Simulation summary

When Al₄Cu₅ in I4/mmm (uniaxially strained by -2% along [100]) is calculated with EAM (force field), the E_strained − E_unstrained is 3.045 meV atom⁻¹ and the σ_uniaxial (tensile > 0) is -3.939 GPa.
When Sr6SnO8 in Fm-3m is calculated with DFT-r2SCAN, the formation energy from the elements is -2.83 eV/atom.
When Cd4ZnSeTe4 in R3m is calculated with Stillinger-Weber (force field) (remark: without LO-TO splitting), the maximum zone-center phonon frequency (no LO-TO splitting) is 264 cm^-1.
When AlC₂TiW₂ in P6₃/mmc is calculated with DFT-HSE06, the density of states N(E) averaged over approximately EF ± 0.4 eV is 0.330 states/eV per atom.